DFT results

Within DFT-HSE06, substitutional F on the O site in amorphous In-Ga-O (In:Ga = 2:1) (substitution at O sites coordinated to 2 In and 2 Ga, mean of 3 sites) (remark: a learned potential made the glass; not checked against measurements; the sites that gave a value needn't be typical; some of the neutral vacancies are shallow in r2SCAN, and may ionise in a larger cell) is found to have a Fermi level, counted upwards from the conduction band minimum, at which the ion takes two electrons and parts into a neutral O vacancy and a distant ion (charge +1) of 0.85 eV.